Simulation summary

[GGA-PBEsol] Au5Cd (P-62m): product of resistivity and electron mean free path in the ab plane = 9.493 10⁻¹⁶ Ω m², ρλ along the c-axis = 8.826 10⁻¹⁶ Ω m², isotropic Poisson ratio (VRH) = 0.408, speed of sound (longitudinal, polycrystalline) = 3.352 km s⁻¹, S-wave velocity of the polycrystalline material = 1.319 km s⁻¹, Debye temperature derived from elastic moduli = 172.0 K
[GGA-PBEsol] Au2In2PbSb (R3m): formation energy = -0.1 eV per atom